Within B2GP-PLYP-D3(BJ)//ωB97X-D3(BJ), the gas-phase dissociation SiCl(NMe2)2 → SiCl(NMe2) + NMe2 (remark: not checked against measurements) is found to have a bond cleavage energy at 0 K of 1.96 eV.

Within r²SCAN+rVV10, LaCp3 adsorbed on α-cristobalite SiO2(101) with 4.9 single silanols per nm² (coverage 0.61 per nm², intact) is found to have a distortion energy of the surface on adsorption of 0.21 eV, a ΔE_def of the adsorbate of 0.08 eV, an interaction energy between the distorted adsorbate and distorted surface of -1.88 eV and an E_c^nl contribution to E_ads of -0.59 eV.

Within one-shot HSE06 on r²SCAN+rVV10 orbitals and geometries, an unsupported (111) nanosheet comprising 8 cationic layers of orthorhombic Pca21-HfO2 (polar axis c, in-plane lattice relaxed, with areas as cut, bare) (remark: not checked against measurements; the k-mesh can miss a band edge) is found to have an electron affinity from the bulk CBM at the positive polar surface of -0.01 eV and a bulk-referenced electron affinity (negative polarization face) of 3.82 eV.

the gas-phase reaction HfMe3 → HfMe2 + Me was studied in a collision-limit estimate on ωB97M-V//PBE0-D3(BJ) (remark: not checked against measurements), where its common logarithm of an upper bound on the high-pressure-limit rate constant in s⁻¹ at 200 °C equals -15.9, its common logarithm of an upper bound on the high-pressure-limit rate constant in s⁻¹ at 300 °C equals -10.2 and its common logarithm of an upper bound on the high-pressure-limit rate constant in s⁻¹ at 400 °C equals -6.1.